second transition state in the aqueous oxidation of the Ge-Ge bond of GeH(OH)2-GeH3 (a cluster model of germanium) by H2O2 with NH3, 3 further explicit waters, etchant at 1 mol/L, its parts already together, multistep oxidation; at this point: Ge-O forms, Ge-Ge breaks, O-O breaks and H transfer
functional: B3LYP-D4/C-PCM
internuclear distance of the scissile Ge–Ge bond to the leaving group: 2.613 Å
imaginary-mode frequency ν_i (magnitude): 495 cm-1

indium gallium zinc oxide (InGaZnO4), O recoil, layered, Ga/Zn ordering, b < a < c, PKA with 2 Ga and 2 Zn nearest neighbours, 182 atoms, 0 K, fired about 3° off the backward direction of one bond, 62° from the closest bond, 102° from [001], track passing 1.0 Å from the O atom 4.2 Å ahead
functional: r2SCAN molecular dynamics
peak kinetic energy of the most energetic secondary recoil for a primary recoil of 11.9 eV: 0.7 eV
peak kinetic energy of the most energetic secondary recoil for a primary recoil of 14.3 eV: 1.6 eV
peak kinetic energy of the most energetic secondary recoil for a primary recoil of 17.2 eV: 3.2 eV

SiO2/4H-SiC(1-100), C atom (bonded to 1 O at 1.44 Å and 3 Si at 1.90 to 1.93 Å; 2.5 Å from the defect's centre; 0.1 Å into the 4H-SiC from the interface) at interstitial H (charge +1; 2.1 Å into the 4H-SiC from the interface) in a stack
functional: HSE06 ΔSCF
remark: atoms' shifts narrowly missed their lab check; one small model of the interface
C 1s CLS vs. the mean BE inside defect-free 4H-SiC: 2.67 eV

zinc-blende InP (F-43m), Na on In's site, net spin 1 μB at charge -1 and 0 μB at charge -2
functional: r²SCAN
remark: such values missed their lab check
ħω_eff, charge state q = -1, along the -1/-2 configuration coordinate: 9 meV
E_rel (q = -2, from the q = -1 geometry): 0.18 eV
Huang–Rhys S of the final charge state -2 after a vertical transition at the geometry of charge state -1: 13
ħω_eff, charge state q = -2, along the -1/-2 configuration coordinate: 12 meV
PL band width W(0 K) for electron capture by the -1 state: 0.14 eV

EtCp adsorbed on Ni/Si-terminated NiSi(111) precovered with 1.3 (EtCp) per nm², lateral cell area: 1.54 nm²
functional: rev-vdW-DF2
remark: this method missed its lab check on clean surfaces
formation energy ΔE_f with respect to gaseous CH4 and H2: 5.35 eV

gas-phase TS for protolytic formation of SiH4 from SiH3Br and H2 with release of HBr, reaction path with spin multiplicity 1
functional: ωB97X-D3(BJ)
breaking Si–Br bond length: 2.68 Å
Mayer bond index of the breaking Si···Br bond: 0.55
breaking H–H bond length: 0.89 Å
Mayer bond order of the breaking H-H bond: 0.48
d(Si–H) of the forming bond: 1.71 Å
MBO of the forming Si–H bond: 0.39

3-layer stack of α-In2Se3-type Ga2Se3 (fourfold side up) in AcBbA BaCcB CbAaC stacking, bottom-up stacking notation, uppercase anions
functional: optB86b-vdW
remark: not checked against measurements; rough, as the gap is nearly or fully closed
out-of-plane potential difference (top minus bottom, in vacuum): 2118.7 mV
2D electric polarization along the upward surface normal: 18.759 pC/m

atomic Cl on the Al-terminated γ-TiAl(110) surface, indices of the four-atom cell, 1.5 Cl atoms/nm², most stable site
functional: rev-vdW-DF2
smallest of the three chlorine vibration frequencies in the rigid-lattice approximation: 64 cm-1
middle of three vibrational eigenfrequencies with only the Cl atom free to move: 89 cm-1
frequency ν of the stiffest of the three localized Cl modes with the host held fixed: 213 cm-1

zinc telluride (ZnTe), complex formed by a missing Te atom and a substitutional Al impurity at the Zn site, charge +1, Cs symmetry, local vibrational mode: the 3rd highest of 4
functional: PBEsol at r2SCAN's lattice
remark: the structure may be metastable in r2SCAN
harmonic wavenumber for a supercell of 64 lattice sites with single-k-point sampling: 226 cm-1

iPrOH adsorbed on fluorinated monoclinic HfO2(001), with 7.6 bridging F per nm², not dissociated, surface concentration 0.95E14 cm-2
functional: r2SCAN+rVV10
remark: one of several forms of this termination; the surface is metastable, as it has a lower form
shortest O_ads–Hf_surf bond distance: 2.23 Å
shortest H-bond donated by the adsorbate (O–H···O, H···acceptor distance): 1.93 Å
largest C-O bond length change, adsorbed minus free molecule: 0.041 Å
largest O-H bond length change, adsorbed minus free molecule: 0.021 Å

niobium(III) nitride (NbN) (P-6m2), Pt(i) diffusion
functional: r²SCAN
remark: not checked against measurements
E_m in the (001) plane: 2.48 eV
activation energy for migration in three dimensions: 3.08 eV
dissolution energy of Pt at the rate-limiting saddle point (reference: bulk platinum): 13.88 eV
energy cost of the true interstitial over the most stable form, where it replaces a host atom on its site: 0.59 eV
direct interstitial hopping barrier (no intermediate substitutional configuration): 2.49 eV

the gas-phase protolysis Al(C2H5)(NH2)2 + NH3 → Al(NH2)3 + C2H6
functional: ωB97M-V//ωB97X-D3(BJ)
remark: this method missed its lab check on activation energies
activation enthalpy at 298 K relative to the separated reactants on the singlet surface: 43.4 kJ/mol

α-aluminum(III) oxide (R-3c), complex formed by a missing Al atom and a substitutional La impurity at the Al site, charge -3, atom: Al with 6 O at 1.84 to 1.98 Å, 2.4 Å from the defect
functional: r²SCAN
Al Bader charge q (ground state): 2.51 e
Al Bader charge variation ΔQ with respect to the perfect lattice: 0.00 e

aluminium nitride (AlN), complex formed by a substitutional Li impurity at the Al site and a substitutional Li impurity at the Al site, global-minimum configuration found for each charge state
functional: DD-r2SCAN
remark: the spin is unsure; the pair may not be bound; its two charges lie on unlike sites or axes; not checked against measurements
double acceptor level (-/2-) above E_v: 1.77 eV
pressure coefficient of the (-1/-2) transition level relative to the valence band maximum: -7 meV/GPa
pressure coefficient of the depth of the (-1/-2) charge transition level below the conduction band edge: 51 meV/GPa

(101)-oriented alpha-cristobalite SiO2 with 4.9 Q3 Si-OH surface sites per nm², band of the torsion of OH bonded to Si (2 modes per cell) at the reacting site before the step Zr-O-H* + HfCl4 → Zr-O-HfCl3* + HCl (earlier: ZrCl4 binds at O-H and loses Cl as HCl, then H2O replaces the grafted group's Cl with OH, releasing HCl (three times)), A_cell = 1.6 nm²
functional: r2SCAN+rVV10
remark: such values missed their lab check in r2SCAN+rVV10
mean harmonic wavenumber weighted by IR intensity: 823 cm-1
harmonic vibrational frequency upon H-to-D isotopic substitution: 575 cm-1

F atom transfer from adsorbed Al(CH3)F2 to the Al-terminated NiAl(100) surface, leaving Al(CH3)F*
functional: harmonic transition-state theory on r2SCAN+rVV10//rev-vdW-DF2
remark: the same calculation in rev-vdW-DF2 missed its lab check on barriers
log10 of the forward rate coefficient in s⁻¹ at 200 °C: 7.2
log10 of the forward rate coefficient in s⁻¹ at 300 °C: 8.2
log10 of the forward rate coefficient in s⁻¹ at 400 °C: 8.9
log10(k_rev/s⁻¹) at 300 °C, per site at unit coverages: 9.1
base-10 logarithm of the reactive sticking coefficient at 300 °C: 0.0

amorphous SrTiO3 with one added Rh atom, energetically preferred site of each cell, arithmetic mean over cells
functional: HSE06 on r2SCAN geometries
remark: not checked against measurements; a learned potential made the glass
triple donor level (3+/2+) above E_v: 1.92 eV
double donor level (2+/+) above E_v: 2.18 eV
transition level (+/-) above E_v: 3.62 eV

monoclinic zirconium(IV) oxide (P21/c), complex formed by a missing O atom and a substitutional La impurity at the Zr site, charge -2, spin 1/2, on the O site with 3 Zr at a mean 2.09 Å, about C1 symmetry, nucleus: O with 3 Zr at 2.06 to 2.14 Å, 3.72 Å from the atom with the most spin
functional: HSE06
isotropic ¹⁷O HFCC: -15.0 MHz
uniaxial hyperfine constant b of the oxygen-17 nucleus (A∥ = a + 2b): -2.79 MHz
e²qQ/h for ¹⁷O: 0.88 MHz
η_Q: 0.47
Voronoi atomic spin population ρ: 0.045 electrons
net s-electron spin within the atom's projector augmented-wave sphere: 0.002 electrons

Ti on the W site at the coincidence interface between tetragonal WSi2(110) and Ta-terminated TaN(0001) in the WC structure, 0.71 nm² of interface per solute atom, surface cell ratio 4:9, relative rotation 0.2°, residual TaN strain 3.1% / 2.3%
functional: PBEsol
remark: the same calculation in r2SCAN missed its lab check; an idealized interface, with no sites tried inside the TaN; the conductor would break within itself first
Δ(2γ_int) per solute atom in the Rice-Wang model, solute on the WSi2 fracture surface (negative = embrittling): -0.44 eV

4H-SiC(0001) surface with every top-layer Si capped by one H, after 6.1 H per nm² are exchanged for Cl, reaction H(surface) + HCl(g) → Cl(surface) + H2(g), A = 0.98 nm² per surface cell
functional: RPBE//r2SCAN+rVV10
remark: r2SCAN+rVV10 missed its lab check on metals; on the hexagonally stacked one of this polytype's two terraces
mean energy change of the reaction on going from zero to this coverage: -0.46 eV
mean ΔE_rxn from 3.1 nm⁻² up to this coverage: -0.31 eV

individual Fe adatom at the Au(111) B-step with triangular microfacets
functional: r2SCAN+rVV10
remark: this method missed its lab check on barriers
migration barrier on the upper terrace, by hopping: 0.055 eV
diffusion barrier for hopping along the lower step edge: 0.415 eV
E_a for step descent by hopping (initial state at the upper step edge): 0.475 eV
Ehrlich–Schwoebel barrier for hopping (step-descent saddle energy minus terrace saddle energy): 0.351 eV
energy barrier for an adatom at the upper step edge to descend by exchange with a step-edge atom: 0.048 eV
Ehrlich–Schwoebel barrier for exchange (step-descent saddle energy minus terrace saddle energy): -0.076 eV

Hf0.5Zr0.5O2 with the antipolar Pbca structure, film constrained in plane to the (101) net of the polar phase, biaxially strained by -1%, own lowest-energy orientation, alloy modeled by one Hf16Zr16O64 SQS
functional: LDA
remark: not checked against measurements
ΔE relative to the polar Pca2_1 film: -19.8 meV per formula unit

ZrB2 (P6/mmm), Be on Zr's site, rich limits set by the pure elements or spontaneous vacancies, ignoring other compounds
functional: RPBE on r2SCAN geometries
remark: not checked against measurements; may not be converged with the cell's size
solution energy of Be under Zr-rich conditions, relative to bulk Be: 4.25 eV
solution energy of Be under B-rich conditions, relative to bulk Be: 1.26 eV

diamond-cubic Ge (Fd-3m), In on Ge's site next to a vacancy of Ge, net spin 0 μB at charge -1 and 1 μB at charge -2
functional: HSE06
remark: it has rearranged away from the named sites; the spin is unsure; depends on the cell's size; such values missed their lab check
E_rel (q = -1, from the q = -2 geometry): 0.02 eV
Huang–Rhys S of the final charge state -1 after a vertical transition at the geometry of charge state -2: 0.97
ħω_eff, charge state q = -1, along the -1/-2 configuration coordinate: 17 meV
E_rel (q = -2, from the q = -1 geometry): 0.02 eV
Huang–Rhys S of the final charge state -2 after a vertical transition at the geometry of charge state -1: 1.0
ħω_eff, charge state q = -2, along the -1/-2 configuration coordinate: 18 meV

a-InGaZnO (In:Ga:Zn = 1:1:2), Ga atom (bonded to 4 O; 3.21 Å from the defect) at an O vacancy holding two H (charge +2; as one H on metal and a hydroxyl; the missing O was bonded to 1 Ga and 2 Zn; nearest metals Ga at 1.9 Å, Zn at 2.0 Å, Zn at 2.5 Å, Ga at 3.3 Å and Zn at 3.4 Å)
functional: r²SCAN
remark: such values missed their lab check; a learned potential made the glass
⁷¹Ga QCC (C_Q): -5.2 MHz
asymmetry parameter η of the electric field gradient tensor: 0.57

MoF5* + SiCl3* → MoF4* + SiCl3F* on Mo/Si-terminated t-MoSi2(110)
functional: rev-vdW-DF2
breaking Mo-F bond distance at the TS: 3.02 Å
F-Si bond length in the transition state (forming bond): 3.64 Å
modulus of the imaginary harmonic frequency of the transition structure on a rigid slab: 88 cm-1
net Bader charge of the adsorbate at the transition state: -1.97 e
ZPE correction to the forward barrier: -0.02 eV

amorphous In-Ga-Zn oxide (In:Ga:Zn = 1:2:1), O atom (bonded to 2 Ga and 1 Zn; 2.81 Å from the defect) at interstitial H (charge -1; as H on metal; nearest metals Zn at 1.6 Å, Ga at 1.9 Å, Ga at 3.0 Å, Ga at 3.1 Å and Ga at 3.2 Å)
functional: r²SCAN
remark: such values missed their lab check; a learned potential made the glass; usually not the lowest form at this charge
¹⁷O quadrupole coupling C_Q (eQV_zz/h): 5.08 MHz
asymmetry parameter η of the electric field gradient tensor: 0.64

Li2Sn5 (P4/mbm), r2SCAN structure
functional: LAK + Boltzmann transport with a constant mean free path
remark: not checked against measurements
three-axis average of the transverse orbital MR at a field-mean free path product of 100 T nm: 7.0 %
three-axis average of the transverse orbital MR at a field-mean free path product of 1000 T nm: 110 %
three-axis-averaged longitudinal orbital magnetoresistance at Bλ = 100 T·nm: 3.6 %
three-axis-averaged longitudinal orbital magnetoresistance at Bλ = 1000 T·nm: 45 %

gaseous WCl5(py), name: pentachloro(pyridine)tungsten
functional: binary-encounter-Bethe (BEB) theory on G0W0 levels//ωB97X-D3(BJ)
remark: not checked against measurements
ionization rate constant K_iz for Maxwellian electrons at T_e = 2 eV: 9.5e-16 m³/s
ionization rate constant K_iz for Maxwellian electrons at T_e = 3 eV: 7.9e-15 m³/s
ionization rate constant K_iz for Maxwellian electrons at T_e = 5 eV: 5.1e-14 m³/s
ionization rate constant K_iz for Maxwellian electrons at T_e = 10 eV: 2.6e-13 m³/s

tungstenite (tungsten(IV) sulfide) (P63/mmc), complex formed by a substitutional C impurity at the S site and a substitutional C impurity at the S site, 2H polytype, at the measured lattice, charge -2, D3h symmetry, local vibrational mode: the 3rd highest of 5, shared by the defect's C and C
functional: r²SCAN
vibrational frequency in the harmonic approximation: 674 cm-1
wavenumber ν̃ in the harmonic approximation with both defect C atoms labelled with C-13 instead of C-12: 649 cm-1

amorphous oxide of In and Ga in the atomic ratio 1:2, O atom (bonded to 1 In and 2 Ga; to 3 Ga without the defect; 3.82 Å from the defect) at an O vacancy (charge +2; the missing O was bonded to 2 Ga; nearest metals Ga at 1.9 Å, Ga at 2.7 Å, Ga at 2.8 Å, In at 2.8 Å and Ga at 3.1 Å)
functional: HSE06 on r2SCAN geometries
remark: such values missed their lab check; a learned potential made the glass
¹⁷O quadrupole coupling C_Q (eQV_zz/h): 3.82 MHz

o-Hf0.5Zr0.5O2(100) on a-SiO2, added Al atom (bonded to 4 O at 1.74 to 1.85 Å; 1.3 Å into the orthorhombic Hf0.5Zr0.5O2 from the interface) at an O vacancy with 2 Al in place of Hf and Zr beside it (charge 0; 1.1 Å into the orthorhombic Hf0.5Zr0.5O2 from the interface) in a stack
functional: HSE06 ΔSCF
remark: atoms' shifts narrowly missed their lab check; one small model of the interface; the alloy is an ordered stand-in
core-level Al 2p binding energy (from the valence band maximum of orthorhombic Hf0.5Zr0.5O2, calibrated to one measured line): 71.38 eV